Simulation summary

r2SCAN ΔSCF on r2SCAN+rVV10 geometries run on GaN(0001), with three Cl for every four top Ga atoms, surface Ga atom (bonded to 3 N and Cl; 2.1 Å below the surface's top heavy atom; one of 12 alike) (remark: its lab check passed, but had no case like this; the slab has an unscreened polarization field) finished: final-state term of ΔE_B(Ga 2p3/2) relative to the substrate peak = 0.17 eV